Calculated properties

## CuGeO<sub>7</sub>Tb<sub>3</sub> (P6<sub>3</sub>)
r2SCAN results
volume: 12.2 Å³/atom

## La6PbBiO2 (Fm-3m)
r2SCAN results
volume: 26.2 Å³/atom

## AsCuF<sub>2</sub>Ra<sub>2</sub> (P6<sub>3</sub>/mmc)
PBEsol results
volume: 23.4 Å³/atom

## ordered CaTa<sub>0.5</sub>Nb<sub>0.5</sub>N<sub>2</sub> (R-3m)
r2SCAN+rVV10 results
volume: 12.0 Å³/atom